Calculated properties

With HSE06+D3(BJ), we obtain for a near-interface O dangling-bond defect (O bonded to two Hf) with additional H in a-HfO$_{2}$/monolayer MoS$_{2}$ (1.5 Å into the amorphous HfO2 from interface 2) (remark: one site in one model; a lower structure may be missing; not checked against measurements) a binding energy (positive if bound) relative to interstitial H 5.4 Å into the amorphous HfO2 (Fermi level at the VBM of monolayer MoS2) of -0.44 eV, a binding energy (positive if bound) relative to interstitial H 5.4 Å into the amorphous HfO2 (Fermi level at mid-gap of monolayer MoS2) of 0.64 eV and a binding energy (positive if bound) relative to interstitial H 5.4 Å into the amorphous HfO2 (Fermi level at the CBM of monolayer MoS2) of 0.64 eV.